According to DFT-LDA, C₈N₄H₂₄BrCl (space group P2₁, No. 4) (remark: doubtful: it includes the strain energy of another functional's geometry) has an energy of mixing from C4N2H12Br and C4N2H12Cl in the P21/c structure of 0.381 meV/atom.